First-principles data

Ga<sub>2</sub>S<sub>3</sub> (space group R-3m) by r2SCAN+rVV10 -> electrons per atom (filled shells, Ga 4s) 1.0, band centre from the valence band top (filled shells, Ga 4s) -6.89 eV, electrons per atom (filled shells, Ga 4p) 1.7, electrons per atom (filled shells, S 3p) 4.5, band centre from the valence band top (filled shells, S 3p) -2.42 eV
Zr<sub>3</sub>HfS<sub>8</sub> (space group R-3m) by r2SCAN+rVV10 -> cohesive energy with spin-orbit coupling 5.82 eV/atom
RaCo<sub>2</sub>As<sub>2</sub>O<sub>8</sub> (space group R-3) by r2SCAN+U -> energy above hull 0.0 meV/atom, density 5.83 g/cm³, formation energy with spin-orbit coupling -1.848 eV/atom
IrMnCrTi (space group F-43m) by DFT (r2SCAN) -> permittivity at 633 nm (ε1) 12, permittivity at 633 nm (ε2) 31